Computed values

According to r2SCAN+U, Cl8NaPb2Pu (P2/m) has a formation energy from the elements of -1.82 eV atom⁻¹. According to DFT-r2SCAN, AuGa12Y3 (P4/mmm) has a computed band gap including spin-orbit coupling of 0.00 eV. According to r2SCAN+rVV10, CuInSe4Y2 (Cmcm) has an average volume per atom of 25.0 Å3/atom. According to DFT-r2SCAN, Ba2GaPt6Sb (C2/m) has a stiffness coefficient c46 of -6.2 GPa. At the DFT-r2SCAN level, Ag2Au4Sb (I4/mmm) shows a DOS at the Fermi level of 0.34 per eV per atom. At the DFT-r2SCAN level, ErPdZn (P-62m) shows a real dielectric function ε1(633 nm) of -8.3 and an ε2 at 633 nm of 12. At the DFT-r2SCAN level, BiRh6Y12 (Im-3) shows a Fermi-level density of states g(EF) in the presence of SOC of 0.70 per eV per atom. At the DFT-r2SCAN level, AlSc6Te2 (P-62m) shows a Sc 3d partial density of states at the Fermi level per eV per Sc atom of 0.97, an Al 3p partial density of states at the Fermi level per eV per Al atom of 0.18, a Te 5s partial density of states at the Fermi level per eV per Te atom of 0.004 and a Te 5p partial density of states at the Fermi level per eV per Te atom of 0.039. According to r2SCAN shifted to the HSE06 gap, K2MgO2 (Ibam) has an energy at which direct absorption first reaches 1 per micrometre of 4.72 eV, a computed onset energy in excess of the band gap Eg of 0.48 eV, an energy at which direct absorption first reaches 10 per micrometre of 5.42 eV, a linear absorption coefficient (direct transitions, 589 nm) of 0.00 per μm and an ideal solar cell efficiency for a 0.5 μm thick absorber with direct absorption only of 0.0 %. According to r2SCAN+U, iron(III) metaphosphate (FeP3O9) (P212121) has an a-axis hole mass mh,a of 12 mₑ, a hole effective mass along the b axis of 17 mₑ and a hole effective mass along c of 31 mₑ. According to r2SCAN+U, Tm3U2O10 (C2/m) has an avg. Bader vol. (Tm) of 11.6 Å^3, an avg. Bader vol. (U) of 14.0 Å^3 and an avg. Bader vol. (O) of 11.9 Å^3. At the DFT-r2SCAN level, GaY5Zn2 (I4/mcm) shows an on-site magnetic moment m_Ga of 0.04 μB. At the DFT-r2SCAN level, O3PaRa (Pnma) shows a magnetization M of 0.00 μB/atom. At the r2SCAN+rVV10 level, C20H14Br4N6O6 (P-1) shows a nearest-neighbour C–Br distance of 1.88 Å. At the r2SCAN+rVV10 level, K2S5Th2 (Cmce) shows a distance to the convex hull of 22 meV per atom, a cohesive energy of 5.40 eV atom⁻¹, a mass per unit volume of 4.97 g/cc and a formation energy with SOC of -2.077 eV atom⁻¹. According to r2SCAN+rVV10 shifted to the HSE06 gap, Ac2I2Pb (R-3m) has a long-wavelength limit of the optical refractive index n∞ of 3.23, an ε∞ of 10.5, a 589 nm refractive index of 3.28, a double refraction at long wavelengths of 0.662, a birefringence (λ = 589 nm) of 0.889 and an energy at which direct absorption first reaches 1 per micrometre of 0.87 eV. According to DFT-r2SCAN, Al7Si5U4 (I4/mmm) has an avg. Bader vol. (U) of 21.2 Å^3, an avg. Bader vol. (Al) of 15.6 Å^3 and an avg. Bader vol. (Si) of 19.7 Å^3. According to DFT-r2SCAN, BaMg11Pd (C2/m) has an Im ε_inter at ħω = 3 eV of 5.7 and an Im ε_inter at ħω = 5 eV of 1.6. At the r2SCAN+rVV10 level, Bi6I12PbPt (R-3) shows a ΔE(VB1–VB2) of 0.34 eV. According to DFT-r2SCAN, CaO8ThV2 (I-4m2) has a mh (∥ ab) of 3.4 mₑ and a hole effective mass along c of 5.6 mₑ. At the DFT-HSE06 level, Ra2YbAg5S6 (C2/m) shows a computed bandgap energy of 0.74 eV. According to r2SCAN+rVV10, hydrogen fluoride (HF) (Cmcm) has an electron band mass of 0.59 mₑ. At the DFT-r2SCAN level, CaIrAl4 (Pmma) shows an unscreened Drude plasma energy of 3.84 eV, a smallest principal value of unscreened ħω_p of 3.25 eV, a first (lowest) plasmon energy of 15.67 eV, a percentage of solar radiation absorbed by an opaque slab of 47 %, a visible light transmittance of a 10 nm film of 15 % and a width of the photon-energy range with hyperbolic dispersion of 0.00 eV. At the DFT-r2SCAN level, AlZr6N4 (Cmcm) shows a width of the photon-energy range with hyperbolic dispersion of 0.00 eV and an average interband contribution to Im(ε) in the 800–2500 nm range of 38. According to DFT-r2SCAN, the 121Sb Mössbauer resonance in MoNb4Sb4 (I4/m) has a Sb IS vs. InSb of 0.49 mm/s, a Sb quadrupole interaction eQV_zz of 7.27 mm/s, an EFG Vzz (Sb) of -16.6 ×10²¹ V/m² and an antimony electric field gradient (EFG) asymmetry parameter of 0.57. At the DFT-r2SCAN level, Cu5Ni2Pt4 (P2/m) shows a magnetization M of 0.00 μB/atom. According to DFT-r2SCAN, Ta3WB4 (Pm) has a ρλ product along the least favorable axis of 16.3 ×10⁻¹⁶ Ω m². According to DFT-r2SCAN, AgAuBaCa (Amm2) has a shear modulus of elasticity of 14.7 GPa, a Young's modulus of elasticity of 38.4 GPa, a negative ratio of transverse to axial strain of 0.31, a mass per unit volume of 6.56 g/cc, a hydrostatic bulk modulus of 33.6 GPa and a Ranganathan–Ostoja-Starzewski anisotropy index of 0.25. According to DFT-r2SCAN, BaInSnZn2 (P4/nmm) has an avg. Bader vol. (Ba) of 27.6 Å^3, an avg. Bader vol. (Zn) of 20.2 Å^3, an avg. Bader vol. (In) of 27.8 Å^3 and an avg. Bader vol. (Sn) of 31.0 Å^3. According to DFT-r2SCAN, PdPt4Sb3Sr2 (P-4m2) has an Im ε_inter at ħω = 0.5 eV of 38, an Im ε_inter at ħω = 0.75 eV of 26, an Im ε_inter at ħω = 1 eV of 17, an Im ε_inter at ħω = 1.25 eV of 14, an Im ε_inter at ħω = 1.5 eV of 16 and an Im ε_inter at ħω = 2 eV of 16. According to r2SCAN+rVV10 shifted to the HSE06 gap, CsCuO2Rb2 (I4/mmm) has an energy at which direct absorption first reaches 1 per micrometre of 3.30 eV, a computed onset energy in excess of the band gap Eg of 0.46 eV, an energy at which direct absorption first reaches 10 per micrometre of 4.32 eV, a linear absorption coefficient (direct transitions, 589 nm) of 0.00 per μm and an ideal solar cell efficiency for a 0.5 μm thick absorber with direct absorption only of 2.1 %. According to DFT-r2SCAN, InPd4Pt3 (C2/m) has an average volume per atom of 15.6 Å3/atom.